DFT results

| Crystal | System | Theory | Remark | Result |
|---|---|---|---|---|
| reconstructed, unterminated β-Si3N4(0001) slab | one impact of a neutral 25 eV Cl atom, incident along the normal, aimed at a point 0.1 Å from the highest Si atom, on a line that passes 0.10 Å from Si 0.6 Å below the top and 1.66 Å from N at the top, slab at 0 K, at the moment of the greatest force on the projectile | r²SCAN molecular dynamics | one trajectory, not a mean | force on the projectile 64.5 eV/Å; distance from the projectile to the nearest Si atom 1.41 Å; depth of the projectile (below the host's highest atom, negative above it) -0.75 Å; kinetic energy of the projectile 6.46 eV |
| α-cristobalite SiO2(101) bearing 4.9 single silanols per nm² plus 2.5 added HF per nm² | one impact of a neutral 25 eV Ar atom, incident along the normal, aimed at a point 0.1 Å from the highest Si atom, on a line that passes 0.65 Å from F 0.4 Å above the top and 0.10 Å from Si 1.1 Å below the top, slab at 0 K, at the moment of the greatest force on the projectile | r²SCAN molecular dynamics | one trajectory, not a mean | force on the projectile 26.5 eV/Å; distance from the projectile to the nearest F atom 1.61 Å; depth of the projectile (below the host's highest atom, negative above it) -1.54 Å |